Simulation summary

Ag2MgF8 (space group P21/c) by r2SCAN meta-GGA → average QTAIM atomic volume of Ag 14.1 Å^3, average QTAIM atomic volume of Mg 4.6 Å^3, average QTAIM atomic volume of F 14.2 Å^3
Cs4WF10 (space group I4) by r2SCAN meta-GGA → average volume per atom 23.2 Å³ per atom